Relaxed structures from a DFT study of these cases:
- triisobutylaluminium adsorbed on a full inhibitor layer of (dimethylamino)trimethylsilane (bound by SiMe3(NMe2) → SiC5H14N* + ½ H2; 1.9 per nm²) on bare Ru(0001)
- the reaction Al(iBu)3 → C12H26Al* + H* (by C-H scission; Al(iBu)3 = triisobutylaluminium) at a full inhibitor layer of (dimethylamino)trimethylsilane (bound by SiMe3(NMe2) → SiC5H14N* + ½ H2; 1.9 per nm²) on bare Ru(0001)
- the reaction [C5H14NSi]* + Al(iBu)3 → iBu* + [C5H14NSi]Al(iBu)2* (Al(iBu)3 = triisobutylaluminium) at a full inhibitor layer of (dimethylamino)trimethylsilane (bound by SiMe3(NMe2) → SiC5H14N* + ½ H2; 1.9 per nm²) on bare Ru(0001)
- the reaction Al(iBu)3 → Al(iBu)2* + iBu* (Al(iBu)3 = triisobutylaluminium) at a full inhibitor layer of (dimethylamino)trimethylsilane (bound by SiMe3(NMe2) → SiC5H14N* + ½ H2; 1.9 per nm²) on bare Ru(0001)
- triisobutylaluminium adsorbed on a full inhibitor layer of (dimethylamino)trimethylsilane (bound by SiMe3(NMe2) → SiC5H14N* + ½ H2; 1.9 per nm²), less one molecule per cell, on bare Ru(0001)
- the reaction Al(iBu)3 → Al(iBu)2* + iBu* (Al(iBu)3 = triisobutylaluminium) at a full inhibitor layer of (dimethylamino)trimethylsilane (bound by SiMe3(NMe2) → SiC5H14N* + ½ H2; 1.9 per nm²), less one molecule per cell, on bare Ru(0001)

They can include metastable forms and reference structures, such as a clean host or a free molecule. Learned potentials proposed many of the starting structures, and made any amorphous part.

A slab (AlC27H69N3Ru100Si3), relaxed in r2SCAN+rVV10 with the first 50 atoms held:
203
Lattice="13.485 0 0 -6.7425 11.6784 0 0 0 27.5" pbc="T T F"
Ru 0 1.557 6
Ru 2.697 1.557 6
Ru 5.394 1.557 6
Ru 8.091 1.557 6
Ru 10.788 1.557 6
Ru -1.349 3.893 6
Ru 1.348 3.893 6
Ru 4.045 3.893 6
Ru 6.742 3.893 6
Ru 9.439 3.893 6
Ru -2.697 6.229 6
Ru 0 6.229 6
Ru 2.697 6.229 6
Ru 5.394 6.229 6
Ru 8.091 6.229 6
Ru -4.046 8.564 6
Ru -1.349 8.564 6
Ru 1.348 8.564 6
Ru 4.045 8.564 6
Ru 6.742 8.564 6
Ru -5.394 10.9 6
Ru -2.697 10.9 6
Ru 0 10.9 6
Ru 2.697 10.9 6
Ru 5.394 10.9 6
Ru 1.348 0.779 8.126
Ru 4.045 0.779 8.126
Ru 6.742 0.779 8.126
Ru 9.439 0.779 8.126
Ru 12.136 0.779 8.126
Ru 0 3.114 8.126
Ru 2.697 3.114 8.126
Ru 5.394 3.114 8.126
Ru 8.091 3.114 8.126
Ru 10.788 3.114 8.126
Ru -1.349 5.45 8.126
Ru 1.348 5.45 8.126
Ru 4.045 5.45 8.126
Ru 6.742 5.45 8.126
Ru 9.439 5.45 8.126
Ru -2.697 7.786 8.126
Ru 0 7.786 8.126
Ru 2.697 7.786 8.126
Ru 5.394 7.786 8.126
Ru 8.091 7.786 8.126
Ru -4.046 10.121 8.126
Ru -1.349 10.121 8.126
Ru 1.348 10.121 8.126
Ru 4.045 10.121 8.126
Ru 6.742 10.121 8.126
Ru 2.678 1.557 10.249
Ru 0.004 6.228 10.244
Ru 5.391 6.226 10.25
Ru 8.083 6.231 10.243
Ru -4.058 8.557 10.223
Ru -1.345 8.557 10.234
Ru 4.045 8.569 10.243
Ru 6.748 8.56 10.241
Ru -5.4 10.907 10.245
Ru 5.395 10.902 10.246
Ru -0.001 1.571 10.265
Ru 5.396 1.569 10.253
Ru 8.093 1.557 10.252
Ru 10.788 1.561 10.254
Ru -1.345 3.893 10.254
Ru 1.35 3.894 10.265
Ru 4.048 3.9 10.264
Ru 6.743 3.894 10.256
Ru 9.439 3.891 10.262
Ru -2.7 6.232 10.252
Ru 2.703 6.227 10.261
Ru 1.345 8.569 10.255
Ru -2.694 10.886 10.256
Ru 0.011 10.883 10.256
Ru 2.691 10.898 10.251
Ru 4.036 0.772 12.269
Ru 6.733 0.77 12.303
Ru 9.467 0.799 12.289
Ru 12.128 0.758 12.301
Ru 2.716 3.093 12.33
Ru 8.11 3.123 12.311
Ru 10.762 3.123 12.297
Ru 5.415 3.151 12.316
Ru 9.447 5.426 12.286
Ru -1.37 5.487 12.277
Ru 1.36 5.49 12.298
Ru 4.053 5.465 12.302
Ru 6.747 5.471 12.305
Ru -2.707 7.787 12.315
Ru -0.012 7.765 12.285
Ru 2.724 7.771 12.288
Ru 5.399 7.785 12.293
Ru -4.057 10.097 12.309
Ru 4.081 10.125 12.273
Ru -1.308 10.167 12.334
Ru 6.72 10.15 12.276
Ru 1.35 0.813 12.362
Ru -0.038 3.175 12.387
Ru 8.107 7.79 12.363
Ru 1.404 10.085 12.404
C -4.249 8.521 14.06
C -1.024 11.331 14.135
H 6.407 0.572 14.201
C 2.134 1.625 14.199
H -3.987 9.649 14.169
H 2.662 2.641 14.267
H -3.261 8.017 14.289
H 5.684 3.456 14.419
H 4.79 0.031 14.596
H 0.387 5.527 14.601
H 6.22 9.371 14.644
H 12.082 0.696 14.658
H 2.873 0.96 14.667
H 8.109 3.395 14.698
N -0.044 3.46 14.707
N 1.559 10.011 14.707
H 8.889 0.378 14.839
H -1.781 4.638 14.849
H 6.766 5.564 14.848
H 1.524 7.888 14.841
H 3.142 8.613 14.788
H 3.476 10.887 14.771
H 11.396 2.899 14.897
H 1.817 4.497 14.854
H 8.966 5.756 14.895
H -0.86 7.86 14.865
H 5.92 7.684 15.022
C 0.764 4.629 15.117
C -1.405 3.684 15.232
C 2.125 8.729 15.188
C 2.477 11.071 15.184
Si 0.687 1.933 15.33
H 7.389 1.895 15.293
Si -0.127 10.23 15.338
C 6.389 8.596 15.405
C 12.79 0.692 15.502
C 7.461 2.965 15.482
C 6.095 3.628 15.467
H 5.174 5.562 15.563
H 6.431 11.354 15.584
C 6.18 5.13 15.687
H -3.041 6.37 15.665
Si 8.222 8.444 15.657
C -0.893 8.568 15.699
C 9.444 5.97 15.857
H -1.95 8.745 15.924
H -4.919 10.818 16.025
H 5 1.884 16.164
H 0.688 4.803 16.199
H 4.107 3.407 16.264
H -1.404 3.723 16.333
H 2.188 8.71 16.285
H 5.877 8.907 16.317
H 2.548 11.074 16.28
H 12.216 0.911 16.41
C 5.092 2.95 16.389
H 7.977 3.108 16.434
H 9.545 5.036 16.413
N 8.633 6.937 16.646
H -0.434 8.113 16.583
C -4.75 9.946 16.664
H 4.31 7.475 16.888
H -3.693 9.955 16.941
H 7.115 0.401 16.987
C -0.022 11.063 17.021
C 1.288 2.238 17.086
H 2.093 2.972 17.15
H 5.378 3.05 17.441
Al 6.982 5.858 17.405
H -1.03 11.12 17.445
H 1.67 1.3 17.5
H -3.121 7.793 17.58
H -5.344 10.081 17.571
H 0.475 2.567 17.741
H 0.589 10.485 17.721
H 4.064 5.215 17.946
C -4.052 7.289 17.852
H 2.578 6.171 18.023
C 4.396 7.37 17.978
H 7.386 3.505 18.275
H 8.894 4.337 18.35
H 6.356 8.233 18.259
H 4.227 9.525 18.255
C 3.615 6.118 18.369
H 9.681 6.374 18.387
C 5.882 7.244 18.356
H 2.685 8.668 18.424
H 8.856 7.931 18.517
C 7.828 4.455 18.602
C 3.761 8.604 18.62
H 5.921 7.043 19.435
H 3.595 6 19.457
H 3.896 8.574 19.705
C 7.705 4.462 20.14
H 5.838 3.353 20.152
H 5.629 5.1 20.249
H 8.264 3.598 20.526
H 7.82 6.613 20.455
C 6.255 4.269 20.578
H 9.378 5.785 20.571
C 8.312 5.699 20.796
H 6.176 4.201 21.666
H 8.21 5.653 21.884

A slab (AlC27H69N3Ru100Si3), relaxed in r2SCAN+rVV10 with the first 50 atoms held:
203
Lattice="13.485 0 0 -6.7425 11.6784 0 0 0 27.5" pbc="T T F"
Ru 0 1.557 6
Ru 2.697 1.557 6
Ru 5.394 1.557 6
Ru 8.091 1.557 6
Ru 10.788 1.557 6
Ru -1.349 3.893 6
Ru 1.348 3.893 6
Ru 4.045 3.893 6
Ru 6.742 3.893 6
Ru 9.439 3.893 6
Ru -2.697 6.229 6
Ru 0 6.229 6
Ru 2.697 6.229 6
Ru 5.394 6.229 6
Ru 8.091 6.229 6
Ru -4.046 8.564 6
Ru -1.349 8.564 6
Ru 1.348 8.564 6
Ru 4.045 8.564 6
Ru 6.742 8.564 6
Ru -5.394 10.9 6
Ru -2.697 10.9 6
Ru 0 10.9 6
Ru 2.697 10.9 6
Ru 5.394 10.9 6
Ru 1.348 0.779 8.126
Ru 4.045 0.779 8.126
Ru 6.742 0.779 8.126
Ru 9.439 0.779 8.126
Ru 12.136 0.779 8.126
Ru 0 3.114 8.126
Ru 2.697 3.114 8.126
Ru 5.394 3.114 8.126
Ru 8.091 3.114 8.126
Ru 10.788 3.114 8.126
Ru -1.349 5.45 8.126
Ru 1.348 5.45 8.126
Ru 4.045 5.45 8.126
Ru 6.742 5.45 8.126
Ru 9.439 5.45 8.126
Ru -2.697 7.786 8.126
Ru 0 7.786 8.126
Ru 2.697 7.786 8.126
Ru 5.394 7.786 8.126
Ru 8.091 7.786 8.126
Ru -4.046 10.121 8.126
Ru -1.349 10.121 8.126
Ru 1.348 10.121 8.126
Ru 4.045 10.121 8.126
Ru 6.742 10.121 8.126
Ru 2.677 1.557 10.247
Ru 0.006 6.227 10.245
Ru 5.39 6.227 10.248
Ru 8.084 6.231 10.245
Ru -4.059 8.558 10.224
Ru -1.345 8.558 10.234
Ru 4.044 8.569 10.242
Ru 6.746 8.56 10.241
Ru -5.399 10.907 10.247
Ru 5.395 10.904 10.248
Ru -0.002 1.568 10.263
Ru 5.396 1.57 10.254
Ru 8.094 1.559 10.25
Ru 10.788 1.56 10.257
Ru -1.345 3.895 10.254
Ru 1.351 3.895 10.265
Ru 4.048 3.902 10.265
Ru 6.743 3.894 10.256
Ru 9.438 3.892 10.262
Ru -2.699 6.231 10.253
Ru 2.702 6.225 10.263
Ru 1.345 8.571 10.256
Ru -2.694 10.885 10.255
Ru 0.012 10.883 10.255
Ru 2.69 10.897 10.252
Ru 4.037 0.772 12.27
Ru 6.732 0.774 12.305
Ru 9.465 0.802 12.29
Ru 12.127 0.758 12.3
Ru 2.713 3.095 12.331
Ru 8.108 3.121 12.306
Ru 10.761 3.123 12.297
Ru 5.418 3.151 12.315
Ru 9.445 5.424 12.289
Ru -1.367 5.489 12.277
Ru 1.363 5.489 12.296
Ru 4.05 5.466 12.306
Ru 6.748 5.47 12.306
Ru -2.705 7.787 12.314
Ru -0.009 7.762 12.285
Ru 2.722 7.77 12.289
Ru 5.397 7.786 12.291
Ru -4.056 10.099 12.31
Ru 4.08 10.123 12.275
Ru 6.718 10.148 12.279
Ru -1.307 10.17 12.334
Ru 1.348 0.813 12.362
Ru -0.044 3.174 12.387
Ru 8.104 7.792 12.365
Ru 1.405 10.087 12.406
C -4.235 8.525 14.05
C -1.028 11.341 14.129
H 6.431 0.563 14.202
C 2.133 1.64 14.19
H -3.966 9.652 14.163
H 2.634 2.671 14.259
H -3.251 8.015 14.282
H 5.691 3.441 14.383
H 4.795 0.062 14.592
H 12.143 0.574 14.665
H 2.887 0.991 14.659
N -0.078 3.434 14.713
H 0.268 5.517 14.659
H 6.229 9.411 14.681
N 1.546 10.033 14.717
H 8.816 0.416 14.842
H 8.083 3.315 14.846
H -1.856 4.551 14.841
H 6.779 5.541 14.805
H -0.83 7.837 14.828
H 3.167 8.684 14.829
H 3.436 10.963 14.794
H 11.382 2.8 14.864
H 1.739 4.543 14.867
H 8.948 5.767 14.857
H 1.573 7.908 14.85
H 5.933 7.717 15.033
C 0.686 4.624 15.148
C -1.454 3.605 15.219
C 2.141 8.768 15.208
C 2.428 11.121 15.196
Si 0.688 1.922 15.332
Si -0.149 10.22 15.331
H 7.276 1.864 15.444
C 6.411 8.62 15.423
C 12.823 0.65 15.526
C 6.028 3.638 15.453
H 5.165 5.605 15.477
C 7.368 2.938 15.595
C 6.152 5.141 15.633
H -3.05 6.344 15.638
C -0.887 8.54 15.667
Si 8.243 8.45 15.651
H 6.503 11.337 15.679
C 9.427 5.959 15.822
H -1.949 8.691 15.884
H -4.863 10.818 16.03
H 4.841 1.953 16.146
H 3.975 3.496 16.071
H 0.615 4.762 16.235
C 4.934 3.031 16.314
H -1.472 3.631 16.321
H 2.181 8.753 16.306
H 2.487 11.131 16.293
H 12.22 0.896 16.407
H 9.509 5.015 16.364
H 5.923 8.915 16.353
H 7.802 3.112 16.582
N 8.631 6.929 16.624
H -0.424 8.091 16.552
C -4.705 9.94 16.664
H 4.332 7.647 16.889
H -3.648 9.932 16.938
H 7.029 0.371 17.028
C -0.091 11.026 17.031
C 1.298 2.23 17.084
H 2.097 2.97 17.146
H 5.123 3.191 17.379
Al 6.951 5.854 17.353
H -1.111 11.059 17.43
H 1.692 1.293 17.49
H -3.129 7.79 17.563
H -5.296 10.077 17.573
H 0.486 2.548 17.745
H 3.868 5.355 17.712
H 0.51 10.443 17.736
C -4.047 7.261 17.833
H 2.472 6.42 17.915
C 4.385 7.455 17.968
H 8.851 4.271 18.246
C 3.502 6.24 18.24
H 9.713 6.338 18.339
C 5.851 7.196 18.36
H 6.38 8.163 18.373
H 4.377 9.588 18.416
H 6.87 2.723 18.473
H 8.857 7.876 18.519
H 2.766 8.852 18.455
C 7.89 4.622 18.65
C 3.823 8.683 18.686
C 7.184 3.406 19.274
H 3.479 6.01 19.309
H 5.212 4.329 19.409
H 5.859 6.879 19.414
H 8.17 5.274 19.494
H 9.008 2.275 19.634
H 3.908 8.557 19.77
C 5.935 3.818 20.046
C 8.126 2.616 20.183
H 5.438 2.954 20.495
H 7.635 1.738 20.612
H 6.201 4.508 20.854
H 8.473 3.246 21.008

A slab (C15H42N3Ru100Si3), relaxed in r2SCAN+rVV10 with the first 50 atoms held:
163
Lattice="13.485 0 0 -6.7425 11.6784 0 0 0 25" pbc="T T F"
Ru 0 1.557 6
Ru 2.697 1.557 6
Ru 5.394 1.557 6
Ru 8.091 1.557 6
Ru 10.788 1.557 6
Ru -1.349 3.893 6
Ru 1.348 3.893 6
Ru 4.045 3.893 6
Ru 6.742 3.893 6
Ru 9.439 3.893 6
Ru -2.697 6.229 6
Ru 0 6.229 6
Ru 2.697 6.229 6
Ru 5.394 6.229 6
Ru 8.091 6.229 6
Ru -4.046 8.564 6
Ru -1.349 8.564 6
Ru 1.348 8.564 6
Ru 4.045 8.564 6
Ru 6.742 8.564 6
Ru -5.394 10.9 6
Ru -2.697 10.9 6
Ru 0 10.9 6
Ru 2.697 10.9 6
Ru 5.394 10.9 6
Ru 1.348 0.779 8.126
Ru 4.045 0.779 8.126
Ru 6.742 0.779 8.126
Ru 9.439 0.779 8.126
Ru 12.136 0.779 8.126
Ru 0 3.114 8.126
Ru 2.697 3.114 8.126
Ru 5.394 3.114 8.126
Ru 8.091 3.114 8.126
Ru 10.788 3.114 8.126
Ru -1.349 5.45 8.126
Ru 1.348 5.45 8.126
Ru 4.045 5.45 8.126
Ru 6.742 5.45 8.126
Ru 9.439 5.45 8.126
Ru -2.697 7.786 8.126
Ru 0 7.786 8.126
Ru 2.697 7.786 8.126
Ru 5.394 7.786 8.126
Ru 8.091 7.786 8.126
Ru -4.046 10.121 8.126
Ru -1.349 10.121 8.126
Ru 1.348 10.121 8.126
Ru 4.045 10.121 8.126
Ru 6.742 10.121 8.126
Ru 2.68 1.561 10.238
Ru 0.005 6.227 10.247
Ru 5.393 6.229 10.248
Ru 8.089 6.236 10.245
Ru -4.06 8.555 10.219
Ru -1.346 8.559 10.234
Ru 4.045 8.564 10.243
Ru 6.748 8.559 10.246
Ru -5.401 10.907 10.244
Ru 5.393 10.9 10.247
Ru -0.004 1.566 10.254
Ru 5.395 1.568 10.252
Ru 8.091 1.559 10.256
Ru 10.787 1.56 10.256
Ru -1.346 3.897 10.255
Ru 1.345 3.896 10.263
Ru 4.048 3.902 10.257
Ru 6.74 3.892 10.253
Ru 9.436 3.891 10.259
Ru -2.697 6.228 10.256
Ru 2.699 6.227 10.259
Ru 1.347 8.573 10.262
Ru -2.692 10.887 10.253
Ru 0.011 10.884 10.259
Ru 2.691 10.897 10.251
Ru 12.129 0.748 12.289
Ru 1.355 0.811 12.348
Ru 4.021 0.782 12.271
Ru 6.726 0.782 12.32
Ru 9.461 0.804 12.29
Ru 2.71 3.107 12.327
Ru 8.082 3.127 12.307
Ru 10.755 3.129 12.298
Ru 5.422 3.154 12.299
Ru 9.438 5.419 12.293
Ru -1.357 5.488 12.281
Ru 1.364 5.486 12.296
Ru 4.062 5.457 12.306
Ru 6.742 5.454 12.302
Ru -2.703 7.786 12.317
Ru -0.005 7.764 12.291
Ru 2.719 7.764 12.292
Ru 5.407 7.785 12.299
Ru -4.055 10.104 12.3
Ru 4.09 10.113 12.275
Ru 6.717 10.142 12.281
Ru -1.307 10.176 12.333
Ru -0.051 3.145 12.382
Ru 8.102 7.793 12.383
Ru 1.414 10.1 12.409
C -4.161 8.538 13.987
C 2.236 1.667 14.13
H -3.926 9.682 14.11
H 6.392 0.548 14.243
H 2.634 2.748 14.233
H -3.131 8.054 14.191
C -1.021 11.294 14.159
H 3.043 1.079 14.597
H -1.955 11.644 14.624
H 12.38 0.253 14.711
N -0.161 3.241 14.695
H -2.115 4.025 14.74
H -0.164 5.352 14.745
N 1.596 10.133 14.722
H 3.338 11.325 14.711
H 11.442 2.261 14.837
H -0.588 7.766 14.767
H 8.573 0.57 14.863
H 1.446 4.625 14.884
H 9.209 5.773 14.926
H 1.871 8.033 14.883
H 3.365 8.986 14.874
H 6.229 8.956 15.15
C -1.561 3.182 15.166
C 0.399 4.519 15.184
C 2.332 8.958 15.238
C 2.342 11.331 15.171
Si 0.786 1.818 15.29
H 6.447 7.22 15.314
Si -0.107 10.179 15.334
C 13.087 0.397 15.537
C -0.698 8.434 15.63
H 6.89 11.136 15.628
C 6.728 8.185 15.746
Si 8.582 8.382 15.743
H -2.723 5.711 15.78
C 9.678 5.835 15.916
H -1.762 8.437 15.889
H -4.55 10.824 15.981
H -1.617 3.251 16.263
H 0.328 4.59 16.278
H 2.351 8.956 16.338
H 2.462 11.336 16.262
H 12.517 0.547 16.46
H 9.31 4.983 16.505
H -0.154 8.003 16.477
N 9.386 7.094 16.558
C -4.417 9.964 16.642
H 6.348 8.232 16.773
H -3.36 9.937 16.922
H 6.892 0.359 17.012
C 1.444 2.218 17.006
H 2.196 3.009 16.995
C -0.102 10.975 17.039
H 1.918 1.32 17.414
H -5.003 10.148 17.546
H -1.107 10.889 17.464
H 0.651 2.507 17.702
H 0.581 10.477 17.734
H -2.503 7.001 17.936
C -3.593 7.153 17.91
H -3.808 8.116 18.372
H 9.44 6.372 18.537

A slab (AlC27H69N3Ru100Si3), relaxed in r2SCAN+rVV10 with the first 50 atoms held:
203
Lattice="13.485 0 0 -6.7425 11.6784 0 0 0 27.5" pbc="T T F"
Ru 0 1.557 6
Ru 2.697 1.557 6
Ru 5.394 1.557 6
Ru 8.091 1.557 6
Ru 10.788 1.557 6
Ru -1.349 3.893 6
Ru 1.348 3.893 6
Ru 4.045 3.893 6
Ru 6.742 3.893 6
Ru 9.439 3.893 6
Ru -2.697 6.229 6
Ru 0 6.229 6
Ru 2.697 6.229 6
Ru 5.394 6.229 6
Ru 8.091 6.229 6
Ru -4.046 8.564 6
Ru -1.349 8.564 6
Ru 1.348 8.564 6
Ru 4.045 8.564 6
Ru 6.742 8.564 6
Ru -5.394 10.9 6
Ru -2.697 10.9 6
Ru 0 10.9 6
Ru 2.697 10.9 6
Ru 5.394 10.9 6
Ru 1.348 0.779 8.126
Ru 4.045 0.779 8.126
Ru 6.742 0.779 8.126
Ru 9.439 0.779 8.126
Ru 12.136 0.779 8.126
Ru 0 3.114 8.126
Ru 2.697 3.114 8.126
Ru 5.394 3.114 8.126
Ru 8.091 3.114 8.126
Ru 10.788 3.114 8.126
Ru -1.349 5.45 8.126
Ru 1.348 5.45 8.126
Ru 4.045 5.45 8.126
Ru 6.742 5.45 8.126
Ru 9.439 5.45 8.126
Ru -2.697 7.786 8.126
Ru 0 7.786 8.126
Ru 2.697 7.786 8.126
Ru 5.394 7.786 8.126
Ru 8.091 7.786 8.126
Ru -4.046 10.121 8.126
Ru -1.349 10.121 8.126
Ru 1.348 10.121 8.126
Ru 4.045 10.121 8.126
Ru 6.742 10.121 8.126
Ru -0.007 1.567 10.244
Ru 8.096 1.555 10.245
Ru 10.793 1.551 10.232
Ru 1.336 3.884 10.236
Ru 4.044 3.896 10.243
Ru 6.735 3.895 10.245
Ru 9.441 3.9 10.248
Ru 0.006 6.235 10.238
Ru 2.702 6.235 10.244
Ru -1.331 8.559 10.233
Ru 1.355 8.565 10.246
Ru -5.378 10.887 10.239
Ru -2.702 10.9 10.249
Ru 2.694 1.556 10.251
Ru 5.398 1.556 10.254
Ru -1.342 3.882 10.255
Ru -2.705 6.228 10.254
Ru 5.401 6.223 10.259
Ru 8.071 6.23 10.269
Ru -4.049 8.571 10.263
Ru 4.036 8.568 10.259
Ru 6.744 8.566 10.262
Ru 0.008 10.9 10.253
Ru 2.699 10.9 10.253
Ru 5.398 10.898 10.269
Ru 1.352 0.759 12.307
Ru 4.073 0.796 12.288
Ru 6.733 0.798 12.281
Ru 9.477 0.814 12.282
Ru 12.121 0.81 12.289
Ru 2.719 3.096 12.285
Ru 5.377 3.075 12.278
Ru 8.115 3.088 12.28
Ru 10.791 3.126 12.329
Ru 1.363 5.43 12.304
Ru 9.455 5.434 12.294
Ru -1.388 5.461 12.287
Ru 4.027 5.457 12.271
Ru 8.089 7.743 12.345
Ru -2.678 7.792 12.291
Ru -0.01 7.826 12.331
Ru 2.702 7.767 12.282
Ru 5.359 7.797 12.306
Ru -1.362 10.103 12.3
Ru 4.066 10.135 12.291
Ru 6.75 10.137 12.33
Ru 0.011 3.195 12.404
Ru 6.719 5.387 12.385
Ru 1.392 10.149 12.371
Ru -4.08 10.17 12.376
H 1.362 5.218 14.118
C -0.926 8.66 14.088
C -5.143 10.895 14.144
H 1.345 0.334 14.216
C 0.719 4.245 14.197
H -1.403 9.714 14.179
H 4.689 7.521 14.437
H 7.341 10.403 14.355
H 2.314 2.818 14.526
H 7.606 3.197 14.521
C 8.244 7.505 14.462
H -1.714 7.996 14.488
H 8.089 0.725 14.591
N 6.603 5.065 14.644
N 1.423 10.295 14.64
H 5.18 3.489 14.664
H 4.492 5.127 14.674
H 9.211 7.052 14.709
H 4.395 0.492 14.85
Al 11.075 3.872 14.752
H -0.104 4.666 14.793
H 2.268 7.191 14.813
H 8.31 8.537 14.804
H 3.32 9.373 14.793
H -0.232 11.619 14.794
H 3.345 11.148 14.857
H 0.104 1.732 14.951
H 8.624 4.581 15.016
C 1.537 3.349 15.126
C 7.636 4.129 15.117
C 5.31 4.51 15.06
C 0.823 11.572 15.079
H 11.289 1.433 15.203
C 2.8 10.253 15.172
Si 0.475 8.897 15.292
H 9.641 1.894 15.438
Si 6.887 6.698 15.377
C 5.287 7.653 15.361
H 5.481 8.723 15.459
C 1.595 7.457 15.634
C 10.663 2.161 15.737
C 0.595 2.323 15.726
H -3.146 6.061 15.716
H -1.427 6.151 15.668
C 3.808 0.567 15.775
H 3.371 1.565 15.789
H 2.841 4.942 15.837
H 0.966 6.585 15.828
H -2.634 8.883 15.778
Si -4.212 10.883 15.819
C -2.246 5.488 15.982
H 7.648 0.024 16.164
H 7.47 3.852 16.165
C 2.251 4.119 16.235
H 5.232 4.454 16.156
H 4.635 7.345 16.184
H -0.196 2.84 16.275
H 2.796 10.222 16.271
H 1.083 1.647 16.42
C -3.404 9.316 16.405
H 2.185 7.646 16.536
H 4.5 0.486 16.619
H -4.136 8.539 16.607
H 7.001 9.517 16.712
H 2.913 3.463 16.808
H 1.526 4.542 16.932
C -0.072 9.426 17.01
H -0.804 10.233 17.021
H 12.442 0.558 17.12
N -5.323 11.211 17.145
C 7.234 6.346 17.194
C 10.824 1.993 17.261
H 4.107 11.499 17.316
H 8.139 5.76 17.356
H -2.948 9.576 17.366
C -2.229 5.353 17.523
H -0.509 8.572 17.531
C 11.476 0.662 17.621
H -0.422 4.122 17.648
H 0.798 9.745 17.594
C 7.346 10.092 17.574
H 8.81 1.334 17.696
H 11.493 2.765 17.65
H 8.996 3.088 17.727
H 6.4 5.806 17.654
H 7.346 7.282 17.746
H 10.579 4.543 17.808
H -0.155 5.854 17.846
H -3.724 6.894 17.931
H 2.485 1.141 17.995
C 9.488 2.145 17.982
H -2.065 7.453 18.037
C -0.844 5.032 18.071
H 6.461 10.438 18.116
C -2.723 6.607 18.242
H 7.894 9.405 18.241
C 1.882 0.284 18.298
H 11.64 0.582 18.701
H 1.024 0.666 18.867
H -4.255 11.35 18.988
H 9.608 2.113 19.068
H -0.868 4.913 19.157
H -2.737 6.449 19.325
